DFT results

MoFeNi2 in I-4m2; r2SCAN; enthalpy of formation: 0.10 eV per atom
weberite-type Gd3O7Ta in C2221; r2SCAN; elastic constant C11: 170 GPa; elastic constant C12: 79.1 GPa; elastic constant C13: 105 GPa; elastic constant C22: 279 GPa; elastic constant C23: 113 GPa; elastic constant C33: 311 GPa
monoclinic CaMnO8S2 in C2/m; r²SCAN+U; shear modulus G: 32.6 GPa; elastic modulus (E): 82.5 GPa; transverse contraction ratio: 0.26; mass per unit volume: 3.07 g/cm³; hydrostatic bulk modulus: 54.2 GPa; universal elastic anisotropy index: 0.99
monoclinic Se4Ti2V in C2/m; r2SCAN; conduction-band effective mass: 2.60 m0